Computed values

## InGa3P3Bi (R3m)
GFN1-xTB (tight binding) results
GH: 25.50 GPa
VRH Young's modulus: 66.98 GPa
C11: 95.60 GPa
C12: 43.84 GPa
C13: 37.79 GPa
C33: 108.5 GPa

## trigonal barium mercury cadmium arsenide (Ba3Hg2Cd2As4) (P-3m1)
MACE-MPA-0 (machine-learned potential) results
GH: 16.32 GPa
VRH Young's modulus: 42.86 GPa
C11: 65.17 GPa
C12: 27.64 GPa
C13: 28.40 GPa
C33: 48.43 GPa

## rhombohedral cadmium mercury beryllium sulfide (Cd2HgBe2S5) (R3m)
MACE-MPA-0 (machine-learned potential) results
GH: 18.92 GPa
VRH Young's modulus: 51.31 GPa
C11: 75.42 GPa
C12: 44.83 GPa
C13: 41.34 GPa
C33: 148.7 GPa

## rhombohedral intermetallic Hf3Zr3AuSn (R3)
PET-OMat-S (machine-learned potential) results
GH: 61.46 GPa
VRH Young's modulus: 156.1 GPa
Γ-point frequency of the computational cell's topmost phonon branch: 232.9 cm^-1
ΔH_mix relative to Zr6AuSn (Pm-3) and Hf6AuSn (Pm-3): 3.761 meV atom⁻¹
ν (Hill average): 0.270
longitudinal sound speed in the polycrystalline material: 4.220 km/s

## monoclinic intermetallic Mg3Pd6AgAu2 (C2/m)
PET-OMAD-S (machine-learned potential) results
GH: 52.18 GPa
VRH Young's modulus: 138.8 GPa
Γ-point frequency of the computational cell's topmost phonon branch: 254.7 cm^-1
ΔH_mix relative to MgPd2Ag (P4/mmm) and MgPd2Au (P4/mmm): -0.772 meV atom⁻¹
ν (Hill average): 0.330
longitudinal sound speed in the polycrystalline material: 4.346 km/s

## AgCuHgGeS4 (I-4)
PET-OMat-S (machine-learned potential) results
GH: 21.52 GPa
VRH Young's modulus: 57.72 GPa
C11: 79.25 GPa
C12: 53.89 GPa
C13: 50.78 GPa
C33: 75.88 GPa

## Cs2PbF6 (P-3m1)
PET-MAD-S 1.6 (machine-learned potential) results
GH: 11.83 GPa
VRH Young's modulus: 29.99 GPa
C11: 42.50 GPa
C12: 16.84 GPa
C13: 14.93 GPa
C33: 24.16 GPa

## PtS (P42/mmc)
PET-OMAD-S (machine-learned potential) results
GH: 29.21 GPa
VRH Young's modulus: 81.75 GPa
C11: 183.2 GPa
C12: 66.98 GPa
C13: 129.3 GPa
C33: 290.9 GPa

## cubic potassium yttrium ruthenium oxide (K2YRuO6) (Fm-3m)
PET-OMAD-S (machine-learned potential) results
GH: 63.94 GPa
VRH Young's modulus: 162.9 GPa
C11: 271.0 GPa
C12: 44.52 GPa
C44: 42.76 GPa
ν (Hill average): 0.274

## monoclinic hafnium zirconium platinum sulfide (HfZrPt2S8) (C2/m)
rVV10 results
GH: 29.56 GPa
VRH Young's modulus: 72.87 GPa
Γ-point frequency of the computational cell's topmost phonon branch: 327.1 cm^-1
ΔH_mix relative to HfPtS4 (P-3m1) and ZrPtS4 (P-3m1): 0.179 meV atom⁻¹
ν (Hill average): 0.233

## monoclinic sodium lithium lutetium sulfide (NaLi2Lu3S6) (C2/m)
PET-OMat-S (machine-learned potential) results
GH: 30.96 GPa
VRH Young's modulus: 77.37 GPa
Γ-point frequency of the computational cell's topmost phonon branch: 290.8 cm^-1
ΔH_mix relative to LiLuS2 (R-3m) and NaLuS2 (R-3m): 9.982 meV atom⁻¹
ν (Hill average): 0.250
longitudinal sound speed in the polycrystalline material: 4.257 km/s

## rhombohedral intermetallic NbAgCo3Ni (R3m)
DFT-r2SCAN results
remark: doubtful
GH: 86.26 GPa
VRH Young's modulus: 224.7 GPa
Γ-point frequency of the computational cell's topmost phonon branch: 375.4 cm^-1
ΔH_mix relative to NbAgCo4 (F-43m) and NbAgNi4 (F-43m): 8.309 meV atom⁻¹
ν (Hill average): 0.302
longitudinal sound speed in the polycrystalline material: 5.671 km/s

## monoclinic YInGaAlP4 (Pm)
PET-OMAD-S (machine-learned potential) results
remark: doubtful: the cell is unstable against strain in DFT
GH: 12.01 GPa
VRH Young's modulus: 34.05 GPa
ν (Hill average): 0.417
longitudinal sound speed in the polycrystalline material: 4.787 km/s
polycrystalline shear wave velocity: 1.803 km/s
Debye temperature (elastic): 211.6 K

## cubic intermetallic LuRu2 (Fd-3m)
SevenNet-l3i5 (machine-learned potential) results
GH: 30.51 GPa
VRH Young's modulus: 86.35 GPa
C11: 189.2 GPa
C12: 159.9 GPa
C44: 49.67 GPa
ν (Hill average): 0.415

## tetragonal intermetallic ScAuAg (I4mm)
PET-MAD-S 1.6 (machine-learned potential) results
GH: 42.85 GPa
VRH Young's modulus: 112.7 GPa
C11: 129.3 GPa
C12: 97.92 GPa
C13: 69.11 GPa
C33: 186.4 GPa

## monoclinic intermetallic Y2ZrScSn4 (Cm)
PET-MAD-S 1.6 (machine-learned potential) results
GH: 46.61 GPa
VRH Young's modulus: 116.0 GPa
Γ-point frequency of the computational cell's topmost phonon branch: 207.3 cm^-1
ΔH_mix relative to YScSn2 (Amm2) and YZrSn2 (Amm2): 2.316 meV atom⁻¹
ν (Hill average): 0.244
longitudinal sound speed in the polycrystalline material: 4.637 km/s